r²SCAN run on additional sodium atom in the amorphous Y2O3 matrix, charge +1, mean over cells' lowest sites (remark: a learned potential made the glass) finished: Na Bader charge = 0.85 e, total spin magnetic moment = 0 Bohr magnetons
r2SCAN+rVV10 run on single Na atom on freestanding pristine monolayer GaSe, where it lands finished: Na Bader charge = 0.85 e, minimum Na–Se distance = 2.93 Å
r²SCAN run on Mo (space group Im-3m), Na migration by the vacancy mechanism, on Mo's site, paired with a vacancy of Mo finished: net atomic charge of Na from Bader analysis, lowest-energy state = 0.71 e, magnetic moment of Na in the lowest-energy state = 0.0 Bohr magnetons, ΔV_rel (ground state) = -3.7 Å^3, nearest sodium-molybdenum separation in the lowest-energy state = 2.73 Å
r2SCAN+rVV10 run on Na single atom + V_S(top) in free-standing 1T-ZrS2 monolayer, where it lands from above finished: Na Bader charge = 0.90 e, Hirshfeld magnetic moment of Na = 0.03 Bohr magnetons, total spin magnetic moment = 1 Bohr magnetons, minimum Na–S distance = 2.73 Å
r2SCAN+rVV10 run on Na single atom + 21.8° 5/7 tilt GB (N-N bonds) in free-standing h-BN monolayer, where it lands from above finished: Na Bader charge = 0.14 e, Hirshfeld magnetic moment of Na = 0.79 Bohr magnetons, total spin magnetic moment = 1 Bohr magnetons, minimum Na–N distance = 3.54 Å, minimum Na–B distance = 3.84 Å
r²SCAN run on extra Na atom in low-density amorphous SiO2, charge +1, mean over cells (remark: the glass is a bond-switching model) finished: Q_Bader(Na) at the initial minimum of the migration path = 0.93 e, net magnetic moment (spin) before the hop = 0 Bohr magnetons, first-neighbor distance of Na at the starting point of the migration path = 2.38 Å, E_strain(IS) of the amorphous host, migration = 0.37 eV
r²SCAN run on additional sodium atom in the amorphous Si3N4 matrix, charge +1, mean over cells (remark: a learned potential made the glass; the guest binds to a flaw of the glass in some cells) finished: Q_Bader(Na) at the initial minimum of the migration path = 0.87 e, net magnetic moment (spin) before the hop = 0 Bohr magnetons, first-neighbor distance of Na at the starting point of the migration path = 2.32 Å, E_strain(IS) of the amorphous host, migration = 0.41 eV
r²SCAN run on densified a-SiO2 with one extra Na atom, charge +1, mean over cells (remark: the glass is a bond-switching model) finished: QTAIM charge of Na at the transition state of migration = 0.90 e, total spin moment at the transition state (TS) of the hop = 0 Bohr magnetons, d_min(Na–X), X = any atom, migration saddle point = 2.12 Å, network deformation energy of the glass in the activated state of the diffusion hop = 0.68 eV
r2SCAN+rVV10 run on one Na atom on free-standing monolayer 1H-MoSe2 with one Se vacancy in the upper face, where it lands from below finished: Na Bader charge = 0.90 e, Hirshfeld magnetic moment of Na = 0.00 Bohr magnetons, total spin magnetic moment = 1 Bohr magnetons, minimum Na–Se distance = 2.84 Å
r2SCAN (VASP) run on cubic gallium phosphide (GaP) (space group F-43m), Na interstitial at the (111) ISF, charge +1 finished: net atomic charge of Na from Bader analysis, lowest-energy site in the fault = 0.8 e, d_min(Na–P) at the minimum-energy site in the fault = 2.642 Å, Bader charge of Na far from the fault = 0.8 e, shortest Na–Ga bond length far from the fault = 2.561 Å
r²SCAN run on additional sodium atom in the amorphous Ta4N5 matrix, relaxed from the largest voids, mean over sites (remark: a learned potential made the glass) finished: q_Bader(Na) at the energy minimum = 0.82 e, Na Bader volume at the local minimum = 7.2 Å^3, local magnetic moment of Na in the relaxed position = 0.0 Bohr magnetons, distance from Na to its nearest neighbor at rest = 2.29 Å
r²SCAN run on one excess Na atom in hydrogenated a-SiN at 20 at.% H, charge +1, mean over cells (remark: the glass is a bond-switching model; the guest binds to a flaw of the glass in some cells) finished: Q_Bader(Na) at the initial minimum of the migration path = 0.89 e, net magnetic moment (spin) before the hop = 0 Bohr magnetons, first-neighbor distance of Na at the starting point of the migration path = 2.38 Å, E_strain(IS) of the amorphous host, migration = 0.44 eV
r²SCAN run on cubic zinc selenide (ZnSe) (space group F-43m), Na interstitial at the (111) CTB, a rotation twin, charge +1 finished: net atomic charge of Na from Bader analysis, lowest-energy site in the fault = 0.82 e, nearest-neighbour distance of Na at the lowest-energy site in the fault = 2.746 Å, Bader charge of Na far from the fault = 0.81 e, nearest-neighbor distance of Na far from the fault = 2.688 Å
r2SCAN (VASP) run on SiC (space group P63mc), interstitial Na at the triple Shockley stacking fault (5,3) on (0001), 4H polytype, Zhdanov numbers counted towards the Si face, charge +1 finished: net Bader charge on Na at the most stable site in or next to the fault = 0.7 e, d_min(Na–C) at the lowest-energy site in or beside the fault = 2.087 Å, Bader charge of Na far from the fault = 0.7 e, shortest Na–C bond length far from the fault = 2.087 Å